Simulation summary

- 2H-WS2 (P63/mmc) with Cl on 2.08% of the S sites (7.7×10²⁰ cm⁻³), bulk layered crystal, periodic array of neutral dopants, at the undoped r2SCAN+rVV10 lattice: r²SCAN on r²SCAN+rVV10 geometries (remark: not checked against measurements) (E_F − E_CBM)_SOC − (E_F − E_CBM)_noSOC for the rigid-band pristine host with the same number of electrons -0.007 eV
- 2H-stacked MoS2 (P63/mmc) in which arsenic substitutes for 2.08% of the sulfur atoms (impurity density 7.7×10²⁰ cm⁻³), bulk layered material, neutral dopants in a periodic supercell, r2SCAN+rVV10 lattice constants of the pristine host: r²SCAN on r²SCAN+rVV10 geometries (remark: not checked against measurements) Δ(E_VBM − E_F) on switching on spin-orbit coupling for the pristine host in the rigid-band approximation (RBA) at the same p-type carrier density 0.000 eV
- Si3Ge (P-4m2) with a substitutional Bi concentration of 2.5×10²⁰/cm³ (2.08% of Ge lattice sites), ordered alloy, periodically repeated neutral dopants, lattice constants fixed at the undoped r2SCAN values: DFT (r2SCAN) (remark: not checked against measurements) (E_F − E_CBM)_SOC − (E_F − E_CBM)_noSOC for the rigid-band pristine host with the same number of electrons 0.000 eV
- Al-doped SiGe (F-43m, 6.25% of Ge sites substituted, 1.5×10²¹ cm⁻³), ordered alloy, periodically repeated neutral dopants, lattice constants fixed at the undoped r2SCAN values: DFT (r2SCAN) (remark: not checked against measurements) Δ(E_VBM − E_F) on switching on spin-orbit coupling for the pristine host in the rigid-band approximation (RBA) at the same p-type carrier density 0.056 eV
- F-43m InP containing 3.1×10²⁰ cm⁻³ of Si_P defects (1.56% of P sites), host at its undoped r2SCAN+rVV10 lattice constants, with regularly spaced neutral dopants: DFT (r2SCAN) (remark: not checked against measurements) Δ(E_VBM − E_F) on switching on spin-orbit coupling for the pristine host in the rigid-band approximation (RBA) at the same p-type carrier density 0.025 eV
- F-43m SiGe containing 3.7×10²⁰ cm⁻³ of B_Si defects (1.56% of Si sites), ordered alloy, periodically repeated neutral dopants, lattice constants fixed at the undoped r2SCAN values: DFT (r2SCAN) (remark: not checked against measurements) Δ(E_VBM − E_F) on switching on spin-orbit coupling for the pristine host in the rigid-band approximation (RBA) at the same p-type carrier density 0.053 eV
- 1.5×10²¹ cm⁻³ As-doped Si3Ge (P-4m2 host, Ge-site dopant fraction 12.5%), ordered alloy, periodically repeated neutral dopants, lattice constants fixed at the undoped r2SCAN values: DFT (r2SCAN) (remark: not checked against measurements) (E_F − E_CBM)_SOC − (E_F − E_CBM)_noSOC for the rigid-band pristine host with the same number of electrons 0.000 eV
- Si-doped GaN (P63mc, 2.08% of Ga sites substituted, 9.2×10²⁰ cm⁻³), periodic neutral impurities, r2SCAN lattice of the undoped host: DFT (r2SCAN) (remark: not checked against measurements) (E_F − E_CBM)_SOC − (E_F − E_CBM)_noSOC for the rigid-band pristine host with the same number of electrons 0.000 eV